Simulation summary

When the (11-20) facet of hexagonal MnBi (manganese bismuth) (P63/mmc) (film thickness 6.3 Å) is calculated with WC, the total magnetic moment per atom is 1.82 μB per atom. We ran DFT-PBEsol on the (001) facet of orthorhombic CoNi (Pmmn) (film thickness 4.3 Å) and found that its total magnetic moment per atom is 1.33 μB per atom.